Calculated properties

Q: What does r2SCAN give for monoclinic Na₂CrFeF₆ (C2/m)?
A: The density of states within about 0.2 eV of the Fermi energy is 0.322 states/eV per atom, the near-EF spin polarization is -18.29 % and the highest spin magnetic moment among all atomic sites is 3.416 μB.

Task: estimate the PBE result for Hf3AuZn2 (P-3m1) (+3% uniaxial strain along [0001]).
Answer: density of states within about 0.2 eV of the Fermi energy 0.880 states/eV per atom

Task: estimate the r2SCAN result for B2 MgAg (Pm-3m) (+1.5% biaxial strain in the (111) plane).
Answer: density of states within about 0.2 eV of the Fermi energy 0.279 states/eV per atom, average Fermi velocity 13.31 10⁵ m/s, strain energy Es 4.323 meV atom⁻¹ and avg. in-plane stress (+ = tension) 2.481 GPa

Task: estimate the PBE result for Hf3MoN2 (Amm2) (on the lattice of Hf3ZrN2).
Answer: density of states within about 0.2 eV of the Fermi energy 0.544 states/eV per atom

Q: What does PBE give for PdCo3 (Pmmm)?
A: The density of states within about 0.2 eV of the Fermi energy is 0.997 states/eV per atom, the average Fermi velocity is 2.996 10⁵ m/s, the near-EF spin polarization is -72.21 % and the highest spin magnetic moment among all atomic sites is 1.816 μB.

Task: estimate the r2SCAN result for Hf2MoN3 (I4/mmm) (remark: doubtful).
Answer: density of states within about 0.2 eV of the Fermi energy 0.387 states/eV per atom

Task: estimate the vdW-DF-cx result for WRuN (P4/nmm).
Answer: density of states within about 0.2 eV of the Fermi energy 0.708 states/eV per atom

Task: estimate the RPBE result for trigonal Ru₂Pt (P3̄m1).
Answer: density of states within about 0.2 eV of the Fermi energy 1.065 states/eV per atom and average Fermi velocity 5.092 10⁵ m/s

Q: What does rev-vdW-DF2 give for NbMoS4 (P-6m2) (-1.5% uniaxial strain along [11-20])?
A: The density of states within about 0.2 eV of the Fermi energy is 0.435 states/eV per atom, the strain energy Es is 2.332 meV atom⁻¹ and the uniaxial stress (+ tensile, − compressive) is -2.748 GPa.

Task: estimate the LDA result for BaSrMo2O6 (Fm-3m).
Answer: density of states within about 0.2 eV of the Fermi energy 0.349 states/eV per atom

Task: estimate the PBE result for cubic Rb₂AuInI₆ (Fm3̄m).
Answer: density of states within about 0.2 eV of the Fermi energy 0.236 states/eV per atom

Q: What does PBE give for SrFe2ZrO6 (P4/mmm)?
A: The density of states within about 0.2 eV of the Fermi energy is 0.535 states/eV per atom, the near-EF spin polarization is -64.15 % and the highest spin magnetic moment among all atomic sites is 2.205 μB.